Computed values

At the PET-OMat-S (machine-learned potential) level, NaAgZnSiTe4 (I-4) shows a wavenumber of the lowest-lying optical phonon at the Brillouin zone centre (negative if imaginary) of 19.80 cm^-1.